the indium gallium aluminum nitride InGaAl3N5 in R3m, No. 160 was studied in PET-MAD-S 1.6 (machine-learned potential), where its C44 equals 82.57 GPa, its ν (Hill average) equals 0.265, its Vickers hardness predicted by an empirical model equals 15.33 GPa, its aggregate compressional wave velocity VP equals 8.138 km/s, its aggregate shear-wave velocity VS equals 4.601 km/s and its elastic Debye temperature θD equals 672.6 K.

Within PET-OMat-S (machine-learned potential), the strontium cadmium silicide SrCdSi in P6_3/mmc, No. 194 is found to have a C44 of 26.61 GPa, a ν (Hill average) of 0.218, an aggregate compressional wave velocity VP of 4.086 km/s, an aggregate shear-wave velocity VS of 2.453 km/s and an elastic Debye temperature θD of 269.2 K.